{"compound": "the gas-phase ligand exchange RhCp(CO)2 + Al(CH3)3 → Rh(CH3)(CO)2 + Al(CH3)2Cp", "method": "ωB97M-V//ωB97X-D3(BJ)", "remark": "not checked against measurements; the saddle lies below the separated products; part of the path wasn't followed, so the barrier may be higher", "enthalpy of activation at 298 K (singlet pathway, from separated reactants) [kJ/mol]": 54.0}
{"compound": "H2O oxidative addition at the (acac)Rh fragment to form (acac)RhH(OH) in the gas phase", "system": "acac: acetylacetonate", "method": "r²SCAN-D4//ωB97X-D3(BJ)", "remark": "the same calculation in ωB97M-V missed its lab check on activation energies; a ground state's spin is unsure", "enthalpy of activation at 298 K (singlet pathway, from separated reactants) [kJ/mol]": -55.3}
{"compound": "the gas-phase oxidative addition IrCl3 + HCl → IrHCl4", "method": "PBE0-D3(BJ)//ωB97X-D3(BJ)", "remark": "the same calculation in ωB97M-V missed its lab check on activation energies; strong spin-orbit coupling is left out", "enthalpic barrier at 298 K from infinitely separated reactants along the triplet reaction path [kJ/mol]": -15.7}
{"compound": "gas-phase oxidative addition IrCp(CO) + H2 → IrH2Cp(CO)", "method": "ωB97M-V//ωB97X-D3(BJ)", "remark": "this method missed its lab check on activation energies; strong spin-orbit coupling is left out", "enthalpic barrier at 298 K from infinitely separated reactants along the triplet reaction path [kJ/mol]": 46.8}